* KSnVO₅ (#15): r2SCAN shifted to the HSE06 gap n(0) 1.93, electronic contribution to the dielectric constant 3.73, optical constant n at 589 nm 1.98, Δn (long-wavelength limit) 0.080, optical anisotropy Δn (589 nm) 0.091, Abbe number 25
* Sr₂Pd₄GaGe₃ (#115): r²SCAN formation energy from the elements -0.73 eV atom⁻¹
* La₈Mg₂Ag (#12): r²SCAN volume-normalized absorption cross section of a small nanosphere in water (400–700 nm) 18 μm²/μm³, volume-normalized absorption cross section of a small nanosphere in water (700–1350 nm) 4.0 μm²/μm³
* BaCaAgZn (#216): r²SCAN Ba 5d PDOS at EF (states/eV/Ba atom) 1.19, Ca 3d PDOS at EF (states/eV/Ca atom) 0.71, Ag 4d PDOS at EF (states/eV/Ag atom) 0.043, Zn 3d PDOS at EF (states/eV/Zn atom) 0.005